DFT results

1. orthorhombic strontium nickel germanide (SrNiGe2) in No. 63: DFT (r2SCAN) density 6.13 g/cm³, energy above competing phases -8 meV/atom, cohesive energy 4.10 eV/atom, states at Fermi level 0.51 per eV per atom
2. VMoO5 in P4/n, double counting: following, kelvin: 600: PBEsol+DMFT at 600 K magnetic ions' share of the states at the poorer edge of the gap by DMFT, taken as 0 if there is no gap or a wide band sets it 45 %
3. rhombohedral uranium hafnium tantalum carbide (UHfTa2C4) in No. 166: DFT (r2SCAN) volume 12 Å³/atom
4. orthorhombic CsB2AsO6 in No. 46: hybrid DFT (HSE06) calculated band gap 3.8 eV
5. tetragonal magnesium manganese carbide (MgMn3C) in No. 99: DFT (r2SCAN) magnetic moment 0.0 μB/atom
6. monoclinic Pb2OI2 in No. 12: r2SCAN+rVV10 calculated band gap 2.4 eV
7. monoclinic potassium nickel aluminum oxide (KNi2AlO6) in No. 12: r2SCAN+rVV10 volume 13 Å³/atom
8. PbCu2S2 in P-3m1: r2SCAN+rVV10 volume 18 Å³/atom
9. tetragonal lithium yttrium copper oxide (LiYCu2O4) in No. 88: DFT (r2SCAN) formation energy -1.6 eV/atom
10. tetragonal intermetallic LiIrSn4 in No. 140: DFT (PBE) formation energy -0.3 eV/atom
11. hexagonal intermetallic KHg2Tl in No. 194: DFT (r2SCAN) magnetic moment 0.0 μB/atom
12. tetragonal intermetallic CeFe4Ni8 in No. 139: DFT (r2SCAN) largest atomic moment 2.98 μB, magnetisation 1.10 T, size of the spin polarisation at Fermi level 55 %
13. Ba2LaUO6 in P21/c: DFT (r2SCAN) calculated least direct gap 1.82 eV
14. hexagonal lithium barium antimonide (LiBaSb) in No. 194: hybrid DFT (HSE06) calculated band gap 1.3 eV
15. Mn(AsF6)F2 in C2: r2SCAN+U magnetic moment 0.0 μB/atom
16. orthorhombic Fe2NBr in No. 33: r2SCAN+rVV10 volume 17 Å³/atom
17. triclinic Lu2B4O12C2 in No. 2: DFT (r2SCAN) density 4.30 g/cm³, energy above competing phases 116 meV/atom, cohesive energy 6.65 eV/atom
18. monoclinic RuOF3 in No. 5: a study of an altermagnet's splitting in HSE06 (with r2SCAN's k-mesh correction) (remark: from a coarse k-mesh) mean altermagnetic splitting in HSE06 0.061 eV
19. orthorhombic silver iron selenide (AgFeSe2) in No. 26: DFT (r2SCAN) density 5.56 g/cm³, cohesive energy 3.46 eV/atom
20. monoclinic strontium tungsten oxide (Sr2WO5) in No. 12: DFT (r2SCAN) volume 14 Å³/atom
21. triclinic potassium manganese vanadium oxide (K2Mn2V9O17) in No. 1: r2SCAN+U (remark: the magnetic order is undecided) magnetic moment 0.2 μB/atom
22. HfOS in P213: DFT (PBE) bulk modulus 138 GPa
23. hexagonal intermetallic TbNiAl in No. 189: DFT (r2SCAN) (remark: 4f moments left out) magnetic moment 0.0 μB/atom
24. VMn in Pm-3m: DFT (PBE) magnetic moment 0.0 μB/atom